Ti2VAlC2 [P6_3mc, no. 186] was studied in HSE, where its average volume per atom equals 11.8 Å³/atom.
Nb4Mn [I4/m, no. 87] was studied in PET-OMat-S (machine-learned potential), where its C44 equals 15.81 GPa, its νH equals 0.425, its longitudinal wave velocity of the polycrystalline aggregate equals 5.069 km/s, its vt (polycrystal) equals 1.828 km/s and its Debye temperature from elastic constants equals 240.9 K.